We ran r2SCAN+rVV10 on the reaction Hf-O + H2S → Hf-SH + H-O of one molecule with one Hf-O bond in amorphous HfSiO4 (at one 2.06 Å bond picked as typical, with the attacked Hf bonded to 6 O, and the leaving O to 3 Hf at angles of 111° and 115° to the bond) (remark: barely checked against measurements; a learned potential made the glass; other bonds change too; probably about 0.2 eV too low, to judge by coupled cluster on molecules; the search is unsure in glasses with a metal; the attacked bond doesn't fully break) and found that its TS energy (relative to the isolated molecule and bare glass) is 1.46 eV and its transition-state energy above the molecule's lowest state beside the bond is 0.68 eV. When a single Au adatom on monolayer WSe2 under 3% of biaxial tension is calculated with r2SCAN+rVV10, the nearest Se neighbor distance in the transition-state geometry of the most favorable hop is 2.47 angstrom, the height h at the TS of the most favorable hop, above the top atom of the clean surface is 2.35 angstrom, the q_Bader(TS), lowest-barrier hop is -0.16 e and the absolute Hirshfeld spin moment of the adatom at the saddle point of the easiest hop is 0.65 μB. When selenium substituting for sulfur complexed with interstitial hydrogen in molybdenite (molybdenum disulfide) (space group P63/mmc, hexagonal) (2H polytype, at the measured lattice, charge 0, C1 symmetry, local vibrational mode: the 2nd highest of 3, a bend or wag of H across its bond to S) is calculated with PBEsol, the ν_harm is 539 1/cm. When Si-H cleavage, SiH(GeH3)2-H cluster for SiGe, OH⁻ with N(CH3)4⁺, aqueous (3 further explicit waters, etchant at 1 mol/L, its parts already together, associative path) is calculated with LC-ωPBE-D3(BJ)/SMD//B3LYP-D4 (remark: this method missed its lab check; no saddle was found, so a constrained structure stands in for it), the ΔG of TS2 vs. separated reactants (Si–H cleavage, 25 °C) is 69.0 kJ/mol. We ran HSE06 on r2SCAN geometries on an O atom (bonded to 1 In, 1 Ga and 1 Zn; 3.13 Å from the defect) at an O vacancy with one H 3.4 Å away (charge -1; as H on metal; the missing O was bonded to 3 In and 1 Zn; the metals nearest to the vacant site are Ga at 1.6 Å, In at 1.7 Å, In at 2.4 Å, Zn at 3.0 Å and In at 3.6 Å) in amorphous In-Ga-Zn oxide (In:Ga:Zn = 2:1:1) (remark: such values missed their lab check; a learned potential made the glass; metals trap two of the electrons, and in HSE06 such forms are almost never as stable as charge +1) and found that its C_Q (e²qQ/h) of ¹⁷O is 4.83 MHz. We ran transition-state theory with Eckart tunneling on PW6B95-D3(BJ)//ωB97X-D3(BJ) on the gas-phase ligand exchange GeCl(CH3)3 + Al(CH3)3 → Ge(CH3)4 + Al(CH3)2Cl (remark: not checked against measurements) and found that its log₁₀ of the second-order rate constant (cm³ molecule⁻¹ s⁻¹) in the infinite-pressure limit at 100 °C is -23.4, its log₁₀ of the second-order rate constant (cm³ molecule⁻¹ s⁻¹) in the infinite-pressure limit at 200 °C is -21.7, its log₁₀ of the second-order rate constant (cm³ molecule⁻¹ s⁻¹) in the infinite-pressure limit at 300 °C is -20.5 and its log₁₀ of the second-order rate constant (cm³ molecule⁻¹ s⁻¹) in the infinite-pressure limit at 400 °C is -19.6. We ran PBE0-D3(BJ)//ωB97X-D3(BJ) on the gas-phase conversion of SiH(CH3)3 to Si(CH3)3(SCH3) via protonolysis by CH3SH with release of H2 (remark: the same calculation in ωB97M-V missed its lab check on activation energies) and found that its activation enthalpy at 298 K relative to the separated reactants on the singlet surface is 163.3 kJ/mol. We ran PBEsol ΔSCF on r2SCAN+rVV10 geometries on an N atom (in C6H18N3Sn; bonded to 2 C and Sn) of the adsorbed product of the step Sn(NMe2)4 → Sn(NMe2)3* + NMe2* on bare wurtzite ZnO(10-10) surface (coverage 0.75 per nm²) (remark: not checked against measurements; the product may have lower forms) and found that its XPS chemical shift of N 1s relative to nitrogen bonded to 2 C and Sn in gaseous tetrakis(dimethylamino)tin is -0.04 eV. When a Si atom (in Cl5Si2; bonded to 2 Cl and Si, and to P of the surface) of reacted Si2Cl6 (split into Cl5Si2 (on P) and Cl (on In)) on bare, unpassivated (110) InP (coverage 0.68 per nm²) is calculated with PBEsol ΔSCF on r2SCAN+rVV10 geometries (remark: its lab check passed, but had no case like this; other products may be lower), the Si 2p3/2 BE (vs. E_vac of the adsorbate-free surface, one-point calibration to experiment) is 106.91 eV. We ran r2SCAN on In solute at the Σ5(210)[001] STGB in fcc Ir (substituting for Ir 2.8 Å from the boundary plane, one solute atom per 0.83 nm²) (remark: this method missed its lab check) and found that its segregation energy from substitutional solution in bulk iridium (negative when the solute is bound) is -0.26 eV. When the removal of one surface atom as SiF2(g) on Si(111) with a full top-site F termination (one F per top Si atom) after adsorbing 1.7 F per nm² (1.15 nm² cell) is calculated with RPBE//r2SCAN+rVV10 (remark: not checked against measurements; a rebuilt layer, which a real surface needn't reach; an upper bound), the ΔE_rem (minimum over sites found, any ligands supplied by the surface) is 1.39 eV. When V_O near the Al2O3/In0.5Ga0.5As(110) interface (2.5 Å into the amorphous Al2O3 from interface 2, the lower (110) face of In0.5Ga0.5As against Al2O3, at a site bonded to 3 Al) is calculated with TASK (remark: one site in one model; one charge is only metastable; not converged with the cell's size; the same calculation in HSE06 missed its lab check), the ε(+1/0) − E_VBM, In0.5Ga0.5As is -0.57 eV. We ran r2SCAN with a full core hole on an O atom (of a hydroxyl; neighbours Ga at 2.04 Å (which has 5 O), Zn at 2.19 Å (5 O), In at 2.21 Å (7 O); H at 0.974 Å; 0.97 Å from the defect) at interstitial H (charge +1; as a hydroxyl; nearest metals Zn at 2.3 Å, Ga at 2.4 Å, In at 2.6 Å, Ga at 3.0 Å and In at 3.0 Å) in amorphous In-Ga-Zn-O (In:Ga:Zn = 3:2:1) (remark: such values missed their lab check; a learned potential made the glass) and found that its oxygen K-edge absorption threshold shift ΔE relative to the same atom in the absence of the defect is 1.90 eV and its E_centroid(with defect) − E_centroid(without defect) for the same atom's O K-edge absorption is 0.91 eV. When an O atom (bonded to 4 Zn; 3.94 Å from the defect) at an O vacancy holding one H (charge +1; as H on metal; the missing O was bonded to 4 Zn; nearest metals Zn at 1.9 Å, Zn at 2.0 Å, Zn at 2.0 Å, Zn at 3.0 Å and Zn at 3.5 Å) in amorphous In-Zn oxide (In:Zn = 1:3) is calculated with r2SCAN (remark: not checked against measurements; a learned potential made the glass; without the cell's charged background, about 0.2 eV higher per unit of positive charge; with the core hole its sign may differ), the ΔEB(O 1s, initial state) with respect to the pristine-film O average is 0.15 eV and the ΔEB(O 1s, initial state) with respect to the same site in the defect-free cell is 0.14 eV. We ran HSE06-D3(BJ)//r2SCAN+rVV10 with a ωB97M-V cluster correction on the reaction O-Hf(OiPr)3* → O-Hf(OH)(OiPr)2* + MeCH=CH2 (alkene elimination; following O-H* + Hf(OiPr)4 → O-Hf(OiPr)3* + iPrOH; the grafted Hf is bonded to one O and one OH of the surface) on α-cristobalite SiO2(101) with a single-silanol density of 4.9 nm⁻² (1.63 nm² cell) (remark: not checked against measurements) and found that its reaction barrier is 1.84 eV and its reverse barrier from the adsorbed products is 1.40 eV. When the abstraction reaction Hf(CH3O)4 + CH3 → Hf(CH3O)3(HCHO) + CH4 in the gas phase is calculated with ωB97X-D3(BJ), the length of the reacting C–H bond in the first reactant is 1.10 angstrom, the BO_Mayer(C–H) of the reacting bond in reactant 1 is 0.98, the q_Hirshfeld(Hf) in the first reactant is 0.88 e and the reaction-centre C charge in the first reactant by Hirshfeld partitioning is -0.03 e. When the reaction HCOOH* → COOH* + H* on Rh(111) precovered with 9.9 F per nm² (1.01 nm² cell) is calculated with harmonic transition-state theory on rev-vdW-DF2 (remark: this method missed its lab check on clean surfaces' barriers; the barrier may be too high, as the path starts above the reactants' lowest state; any barrier to entering the layer is left out), the decadic logarithm of the reactive sticking coefficient at 300 °C in the absence of blocking by the layer is -1.3. When Li adatom on freestanding 1H-MoS2 (monolayer, ε = 6% biaxial tension) with one S vacancy on each side, nearest to each other is calculated with rev-vdW-DF2 on r2SCAN+rVV10 geometries (remark: not checked against measurements), the Eb for penetration through the sheet, from the landing site is 1.69 eV. We ran RPBE//r2SCAN+rVV10 on the reaction Si-H* + WF6 → Si-WF5* + HF (ligand exchange on a hydrogen-ended surface) on 4H-SiC(0001) passivated by one H per top Si atom (0.98 nm² cell) (remark: not checked against measurements; a lower path may exist; on the hexagonally stacked one of this polytype's two terraces) and found that its transition-state energy above the adsorbed reactants is 3.55 eV, its ETS relative to the separated reactants is 3.66 eV, its reverse barrier from the adsorbed products is 0.25 eV and its effective barrier with desorption included (largest climb from any state to a later one along the reaction path) is 3.66 eV. We ran PBEsol on HSE06 geometries on Li on Al's site next to interstitial H in wurtzite AlN (space group P63mc) (charge 0, spin 1/2, about Cs symmetry, nucleus: Al with 4 N at 1.87 to 1.89 Å, 1.89 Å from the atom with the most spin, mean of 2 alike) and found that its ²⁷Al quadrupolar coupling constant is 2.99 MHz and its spin-up minus spin-down electron count in the atom's Voronoi cell is 0.000 electrons. When substitutional Zn on the Ga site at the Ga-core 90° Shockley partial in gallium antimonide (GaSb) (space group F-43m, cubic) (Burgers vector 1/6⟨112⟩, line along ⟨110⟩, glide plane (111), core structure: glide set, with the double-period reconstruction, one defect per 17.3 Å of line) is calculated with r2SCAN (remark: not checked against measurements; includes the potential of a charged line, which depends on the cell), the (+1/-1) transition level above the bulk valence band maximum for the defect at the dislocation core is 0.12 eV. We ran r2SCAN on HSE06 geometries on N on As's site next to Se on As's site in zinc-blende GaAs (space group F-43m) (charge 0, spin 1/2, about Cs symmetry, nucleus: Se with 4 Ga at 2.53 to 2.70 Å, part of the defect, 2.7 Å from the atom with the most spin) (remark: this charge is never the stable one; the cell is far too small for this state; rough, as it's sensitive to the k-mesh; the isotropic part lacks core polarization; in a test radical the isotropic part was over 25% off the all-electron value) and found that its Fermi contact hyperfine parameter a of ⁷⁷Se is 49.1 MHz and its anisotropic ⁷⁷Se hyperfine coupling constant b (A∥ = a + 2b) is 5.61 MHz. When Ru(CH2CHCH2)2(cod) adsorbed on Ru(0001) precovered with 1.9 CH2CHCH2 per nm² (1.59 nm² cell, cod: 1,5-cyclooctadiene) is calculated with RPBE//rev-vdW-DF2 (remark: the same calculation in rev-vdW-DF2 missed its lab check on clean surfaces; it may split as it lands), the weakening of adsorption relative to the clean surface (positive if weaker) is 0.24 eV. When an ordered alloy with Sc on 1 of 16 W sites in W (space group Im-3m) (neutral W15Sc cell of symmetry Pm-3m, in tension along [100], other stresses relaxed) is calculated with RPBE, the σ_true (tension, ε = 1%) is 3.46 GPa, the σ_true (tension, ε = 2.5%) is 8.25 GPa, the σ_true (tension, ε = 5%) is 15.2 GPa, the σ_true (tension, ε = 7.5%) is 20.2 GPa, the σ_true (tension, ε = 10%) is 23.6 GPa and the σ_true (tension, ε = 12.5%) is 26.0 GPa. We ran HSE06 on chlorine substituting for oxygen complexed with silicon substituting for aluminum in α-alumina (space group R-3c, rhombohedral) (charge +1, spin 1/2, about C1 symmetry, nucleus: Al with 5 O at 1.78 to 2.01 Å and 1 Cl at 2.12 Å, 4.1 Å from the atom with the most spin) (remark: this charge is never the stable one) and found that its ²⁷Al quadrupolar coupling constant is -5.49 MHz, its nuclear quadrupole coupling asymmetry η is 0.67, its spin-up minus spin-down electron count in the atom's Voronoi cell is 0.010 electrons, its PAW-sphere s spin population of the atom is 0.002 electrons, its Np↑ − Np↓ in the atom's PAW sphere is 0.002 electrons and its Nd↑ − Nd↓ in the atom's PAW sphere is 0.002 electrons. When a freestanding (101)-oriented tetragonal HfO2 (P42/nmc) thin film with a thickness of 6 cation layers (indexed on a 3.6 × 3.6 × 5.2 Å cell, with 2 H2O taken up on each face, doped with 1 La for Hf and 1 interstitial H per 45 Å² cell, dopants in the second cation layer at the face with the lower vacuum level before doping) is calculated with r2SCAN+rVV10 (remark: not checked against measurements; the doped film is only metastable; sensitive to the arrangement of H), the mean doping-induced bond-vector change in cation layer 1 from the face with the higher pre-doping vacuum level is 0.06 angstrom, the mean doping-induced bond-vector change in cation layer 2 from the face with the higher pre-doping vacuum level is 0.14 angstrom, the mean doping-induced bond-vector change in cation layer 3 from the face with the higher pre-doping vacuum level is 0.21 angstrom, the mean doping-induced bond-vector change in cation layer 4 from the face with the higher pre-doping vacuum level is 0.25 angstrom, the mean doping-induced bond-vector change in cation layer 5 from the face with the higher pre-doping vacuum level is 0.50 angstrom and the mean doping-induced bond-vector change in cation layer 6 from the face with the higher pre-doping vacuum level is 0.55 angstrom. We ran PBEsol on rescaled r2SCAN geometries on an excess chlorine atom in a-W2N (mean over cells, without zero-point energy) (remark: not checked against measurements; the glass itself settled at a site, which makes this unsure; a cell of the glass isn't fully settled; a most stable site has a host atom moved to another place, and a lower one may have been missed; a learned potential made the glass) and found that its dissolution energy per atom from gaseous Cl2 at the most stable site is -0.03 eV. When [Ru(NO3)2(H2O)4] dissolved in water (octahedral, singlet, ligand bound by 2 O; ligand, in any protonation state: nitrate) is calculated with B3LYP-D4/C-PCM with no outer waters, the distance between ruthenium and the coordinating oxygen of the ligand is 2.070 angstrom, the shortest Ru–OH2 bond length is 2.131 angstrom and the Ru–H2O bond length (max) is 2.139 angstrom. We ran ωB97X-D3(BJ) on gaseous CrO2(NEtMe)2⁺ (doublet, cation of: bis(ethylmethylamido)dioxochromium) and found that its distance from central Cr to ligand O is 1.548 angstrom, its distance from central Cr to ligand N is 1.870 angstrom, its N–Cr–N valence angle is 102 deg, its N–Cr–O angle is 109 deg and its O–Cr–O valence angle is 118 deg. We ran r2SCAN ΔSCF on r2SCAN+rVV10 geometries on a surface Hf atom (bonded to 3 O and 3 F, and to O of the adsorbate; 2.7 Å below the adsorbate-free surface's top heavy atom) beside intact adsorbed CO2 on F-terminated amorphous HfO2 (6.7 F nm⁻²) (coverage 0.84 per nm²) (remark: its lab check passed, but had no case like this; one small patch, and a learned potential made the glass; the surface is metastable, as it has a lower form; its calibration, in a metal, may not carry over; a bond of the surface opens; less sure for a transition metal in a compound) and found that its Hf 4f7/2 BE (vs. E_vac of the adsorbate-free surface, one-point calibration to experiment) is 22.74 eV. When the gas-phase oxidative addition of GeH4 to NiCl2 to form NiH(GeH3)Cl2 is calculated with ωB97M-V//ωB97X-D3(BJ) (remark: this method missed its lab check on transition metals' reaction enthalpies; spin-contaminated; a species has a lower, rearranged form), the ΔrH(298 K) is 160.8 kJ/mol, the ΔGr at 1 bar and 100 °C is 203.8 kJ/mol, the ΔGr at 1 bar and 200 °C is 215.6 kJ/mol, the ΔGr at 1 bar and 300 °C is 227.1 kJ/mol and the ΔGr at 1 bar and 400 °C is 238.4 kJ/mol. We ran PBE0-D3(BJ) on r2SCAN+rVV10 geometries on the reaction Si-O + NH3 → Si-NH2 + H-O of one molecule with one Si-O bond in vitreous Zn2SiO4 (at one 1.6 Å bond picked for a low transition state, with the attacked Si bonded to 4 O, and the leaving O to 1 Si and 1 Zn at an angle of 109° to the bond) (remark: the same calculation in r2SCAN+rVV10 missed its lab check on reaction energies; a learned potential made the glass; other bonds change too; the search is unsure in glasses with a metal; includes a lasting rearrangement of the glass) and found that its reaction energy ΔE referenced to the isolated molecule and the bare glass, negative if favorable is -0.30 eV.